Ga2SiTe in P-4m2 | DFT (r2SCAN) | shear modulus 36 GPa | elastic modulus 90 GPa
orthorhombic CaAl2O4 in Cmcm | DFT (r2SCAN) | shear modulus 122 GPa | elastic modulus 304 GPa
orthorhombic TlCuHfSe3 in Cmcm | DFT (r2SCAN) | shear modulus 24 GPa | elastic modulus 60 GPa
Ti47In16Sn in Cm | DFT (r2SCAN) | shear modulus 39 GPa | elastic modulus 104 GPa
tetragonal Ti2WSi2 in P4/mbm | DFT (PBEsol) | shear modulus 125 GPa | elastic modulus 308 GPa
monoclinic Pt8Si2P in C2/m | DFT (r2SCAN) | shear modulus 41 GPa | elastic modulus 116 GPa
CsHg2Bi in Pnma | DFT (r2SCAN) | shear modulus 7 GPa | elastic modulus 19 GPa
monoclinic Cu3AsSeS3 in Cm | DFT (r2SCAN) | shear modulus 33 GPa | elastic modulus 86 GPa